First-principles data

Compound; System; Theory; Remark; Result
O vacancy near the interface between monoclinic ZrO2(001) and amorphous SiO2, ZrO2 on top; interface 2, 0.8 Å deep in monoclinic ZrO2, 2 bonds to Zr; DFT-HSE06; one site in one model; "net magnetic moment (spin only) in charge state +1 1 Bohr magnetons; d_min(Zr–Zr) across the vacancy, q = +1 3.85 Å; largest atomic Hirshfeld spin population, on Zr, charge state +1 0.45 Bohr magnetons"
interstitial O near the a-HfO2/a-Al2O3 interface; 3.2 Å from interface 2 inside amorphous HfO2, coordinated by 1 Al + 1 Hf + 1 O in the +2 charge state and by 1 Al + 2 Hf in the -2 state; DFT-HSE06; "one site in one model; its depth differs with its charge"; "net magnetic moment (spin only) in charge state -2 0.00 Bohr magnetons; nearest-neighbor distance of the O atom, to Al, charge state -2 1.930 Å; IAO partial charge on O (charge state -2) -0.79 e"